Calculations on C₉H₅N in P1̄, #2 (+1.5% biaxial strain in (001), no Poisson relaxation) with r2SCAN+rVV10 yield a directionally averaged hole effective mass (harmonic mean) of 2.886 mₑ, an energy relative to the unstrained structure of 0.327 meV/atom and a mean in-plane stress (negative in compression) of 0.311 GPa.

Calculations on Ag₂RaSiS₄ in I222, #23 (+3.6% shear deformation between [010] and [001]) with r2SCAN yield a directionally averaged hole effective mass (harmonic mean) of 0.479 mₑ, an energy relative to the unstrained structure of 1.208 meV/atom and a shear stress of 0.456 GPa.

With MVS, we obtain for MgZn5Se2Te4 in P3m1 a directionally averaged hole effective mass (harmonic mean) of 0.461 mₑ.

Calculations on Rb₂GeBr₂I₂ in I4/mmm, #139 ((001) plane strained biaxially by +1%) with LAK yield a directionally averaged hole effective mass (harmonic mean) of 0.242 mₑ, an energy relative to the unstrained structure of 0.977 meV/atom and a mean in-plane stress (negative in compression) of 0.395 GPa.

Calculations on CaSbO3 in R-3 with HSE06 (remark: doubtful) yield a directionally averaged hole effective mass (harmonic mean) of 1.208 mₑ.

With LDA, we obtain for Mg₅Se₄Te in I4/m, #87 a directionally averaged hole effective mass (harmonic mean) of 0.332 mₑ.

Calculations on LaHfNO2 in Pmma with mBJ yield a directionally averaged hole effective mass (harmonic mean) of 0.827 mₑ.

With PBEsol, we obtain for Ag₃AsS₄ in Pmn2₁, #31 (remark: doubtful: the gap is so narrow that the bands may be inverted) a directionally averaged hole effective mass (harmonic mean) of 0.196 mₑ.

Calculations on SeS in P1, #1 with r2SCAN+D3(BJ) (remark: doubtful: it relaxed to a cell whose proportions differ from the given one's by over 8%) yield a directionally averaged hole effective mass (harmonic mean) of 0.566 mₑ.

Calculations on Cd₂MgCaBa₂Sb₂As₂ in Cm, #8 with r2SCAN yield a directionally averaged hole effective mass (harmonic mean) of 0.222 mₑ.

Calculations on La₂STeH₂ in P3̄m1, #164 with WC yield a directionally averaged hole effective mass (harmonic mean) of 0.660 mₑ.

Calculations on Ba4Au2SbP in P2/m with TASK yield a directionally averaged hole effective mass (harmonic mean) of 0.319 mₑ.